First-principles data

According to r²SCAN, YCu2InO4 (P-3m1) has a rms displacement along one axis at 298 K (Y) of 0.089 Å, a rms displacement along one axis at 298 K (Cu) of 0.113 Å, a rms displacement along one axis at 298 K (In) of 0.077 Å and a rms displacement along one axis at 298 K (O) of 0.084 Å.